PBEsol on HSE06 geometries predicts that Ir on Ge's site in rutile GeO2 (P42/mnm) (charge 0, spin 1/2, about D2h symmetry, nucleus: Ir with 6 O at 1.94 to 1.97 Å, part of the defect and with the most spin) has a net spin on the atom (in its Voronoi cell) of 0.587 electrons.

PBEsol predicts that Ba$_{4}$Hf$_{3}$O$_{10}$ in the Ruddlesden-Popper structure ((001)-oriented film, -2% biaxial strain, Cmce) (remark: not checked against measurements) has a strain energy relative to the stress-free cell of 203.1 meV per formula unit and a mean in-plane stress (positive if tensile) of -6.1 GPa.

HSE06 ΔSCF on r2SCAN geometries gives an In atom (with a share of the trapped electrons; neighbours O at 2.06, 2.17, 2.35 and 2.48 Å; nearest metal In at 2.73 Å; 4.89 Å from the defect) at interstitial H (charge -1; as a hydroxyl; nearest metals Zn at 2.6 Å, In at 2.7 Å, Ga at 2.8 Å, Zn at 2.8 Å and In at 2.8 Å) in amorphous In-Ga-Zn oxide (In:Ga:Zn = 5:1:6) (remark: not checked against measurements; a learned potential made the glass; it may ionize in a larger cell; metals trap two of the electrons, and in HSE06 such forms are almost never as stable as charge +1; without the cell's charged background, about 0.2 eV higher per unit of positive charge) a core-level In 3d binding-energy shift (relative to its element's mean in the defect-free film) of -0.56 eV.

RPBE predicts that substitutional lead at the Σ7 (321)[-111] symmetric tilt grain boundary of fcc Al (52-site bicrystal, 4.9 Å wide at its narrowest, GBs every 14 Å, one Pb atom per 0.30 nm² of GB, strained along the GB normal at 0 K with lateral lattice constants fixed, ε = 0 at the pristine bicrystal length, positive = tensile) has a normal stress (at 15.75% strain) of 5.6 GPa, a normal stress (at 16.5% strain) of 4.2 GPa and a normal stress (at 18% strain) of 4.6 GPa.

r2SCAN+rVV10 gives an N atom (bonded to 2 C and Hf, and to Zr of the surface; one of 2 alike) of intact adsorbed HfCp(NMe2)3 on hydroxylated monoclinic ZrO2(-111), with 4.5 bridging OH per nm² (coverage 0.75 per nm²) (remark: partly dissociated, with a bond stretched by over 18%; at best metastable, as a reacted form is lower; a bond of the surface opens) a bond length N-C of 1.48 Å, a bond length N-Hf of 2.23 Å, a bond length N-Zr (to the surface) of 2.43 Å and a height above the adsorbate-free surface's top heavy atom of 1.1 Å.

r2SCAN+rVV10//rev-vdW-DF2 gives the reaction of adsorbed Zn(C$_{2}$H$_{5}$) with adsorbed PtF$_{6}$ to form adsorbed Zn(C$_{2}$H$_{5}$)F and PtF$_{5}$ on Pt(111) (remark: the same calculation in rev-vdW-DF2 missed its lab check; the path may rise further; a lower minimum lies just before the saddle; only an estimate, as no saddle converged; further bonds break past the saddle; the top lies below the separated reactants or products) an activation barrier from the separately adsorbed reactants of -0.64 eV.

HISS + transition-state theory with a kT/h prefactor predicts that O-vacancy defect near the interface between GeO$_{2}$ and Ge(001) (1.9 Å into the amorphous GeO2 from interface 1, total charge 0, reaction: Ge-Ge + H2O → Ge-OH + H-Ge) (remark: one path at one site in one model; may include a change elsewhere in the stack; more than one step, with one saddle converged; the products have a lower arrangement; not checked against measurements) has a log10 of the zero-point-corrected reverse rate per second (at 125 °C) of -2.3 and a log10 of the zero-point-corrected reverse rate per second (at 400 °C) of 4.1.

HSE06 + one-dimensional multiphonon theory gives a F–N defect pair (F$_\text{i}$–N$_\text{O}$) in alpha-quartz silica (P3$_{2}$21, #154) (spin magnetic moments of 1 and 0 μB in charge states +1 and 0, respectively) (remark: from an extrapolated curve; such values missed their lab check badly, and real capture can be far faster) a direct multiphonon capture cross-section at 300 K (hole capture at charge 0) of 7.1e-16 cm², a direct multiphonon capture cross-section at 150 K (hole capture at charge 0) of 9.8e-16 cm², a direct multiphonon capture cross-section at 450 K (hole capture at charge 0) of 5.8e-16 cm², a direct multiphonon capture coefficient at 300 K (hole capture at charge 0) of 4e-09 cm³/s and an activation energy of the capture cross-section near 300 K (hole capture at charge 0) of -0.01 eV.

rev-vdW-DF2 gives the transition state for diffusion of F into the Ru/Si-terminated CsCl-type RuSi(110) surface (the weakest-bound atom of a 9.6 F atoms/nm² adlayer (7 per cell), others kept on the surface, between its most stable site within 2.15 Å below the surface and that 2.15–4.3 Å deep) (remark: the saddle leads to a state with a displaced host atom) a vibrational frequency of F in the fixed host (lower of two modes across the path) of 296 cm⁻¹ and a vibrational frequency of F in the fixed host (higher of two modes across the path) of 559 cm⁻¹.

LC-ωPBE-D3(BJ)/SMD//B3LYP-D4 predicts that the aqueous cleavage of the Ga-O bond of Ga(OH)2(H2O)-OIn(OH)2(H2O) (a cluster model of an oxide of In, Ga, Zn or Sn, such as IGZO or ITO) by H2O2 (keeping its O-O bond) (3 extra explicit H2O, [etchant] = 1 M, incoming ligand coordinates to the metal first) (remark: this method missed its lab check; the metal has fewer neighbors than in many solids, so may react far more easily than its film; the metal may hold too few waters; ωB97M-V's barriers on metals are below measured ones; forms with a further bridge, which can be much lower, were left out) has a Gibbs energy barrier at 25 °C (largest rise from the reactants or any minimum reached first) of 42.7 kJ/mol and a log10 of the Eyring rate per bond in s⁻¹ (25 °C, 1 mol/L of etchant) of 5.3.

r2SCAN+rVV10 gives the band of the wag of NH2 bonded to Hf and Si (mixed with the twist of NH2 bonded to Hf and Si; the highest in wavenumber of 4 such; one mode per cell) at the reacting site after the step N-H* + HfBr4 → N-HfBr3* + HBr on (0001) face of beta-Si$_{3}$N$_{4}$ carrying 6.0 NH$_{2}$ sites and 6.0 NH sites per nm² (cell covering 1.5 square nanometres) (remark: the product may have lower forms) a share of the named motion in the band of 46 %.

r2SCAN gives Ge on Al's site next to Hf on Al's site in alpha-Al2O3 (R-3c) (charge -2) a Bader charge of O (mean over 3 atoms 2.0 Å from the defect's centre) of -1.52 e, a Bader charge of O (mean over 3 atoms 2.6 Å from the defect's centre) of -1.61 e, a Bader charge of Al (mean over 3 atoms 3.2 Å from the defect's centre) of 2.52 e, a Bader charge of O (mean over 3 atoms 3.2 Å from the defect's centre) of -1.62 e, a Bader charge of Al (one atom 3.8 Å from the defect's centre) of 2.42 e and a Bader charge of O (one atom 4.2 Å from the defect's centre) of -1.70 e.

RPBE gives an isolated Fe adatom on Ru(10-10) (remark: the same calculation in r2SCAN+rVV10 missed its lab check on metal adatoms; the program warned about an electronic state; the slab's magnetism may be an artefact) an adsorption energy from the free atom (negative if bound) of -4.076 eV.

ωB97M-V/SMD//B3LYP-D4 predicts that the process HOCl + GeH$_{2}$(SiH$_{3}$)$_{2}$ → HCl + GeH(OH)(SiH$_{3}$)$_{2}$ in the aqueous phase (un-ionized molecules at 1 M in pure water, without explicit solvation) (remark: checked against only a few measurements) has a Gibbs energy of reaction at 25 °C of -261.2 kJ/mol and an electronic energy of reaction of -267.9 kJ/mol.

ωB97X-D3(BJ) gives the gas-phase insertion Mo((CH3)3CN)2Cl2 + SiF2 → Mo((CH3)3CN)2(SiClF2)Cl a reaction entropy at 298 K and 1 bar of -178.1 J/(mol K) and a zero-point contribution to the reaction enthalpy of 8.2 kJ/mol.

B3LYP-D4/C-PCM predicts that the third transition state in the aqueous cleavage of the Si-N bond of Si(OH)3-NHSiH3 (a cluster model of silicon nitride) by F⁻ (2 further explicit waters, etchant at 1 mol/L, associative path; at this point: H transfer) has a Si-N distance (bond to the leaving group) of 2.076 Å and a magnitude of the imaginary frequency of 698 cm-1.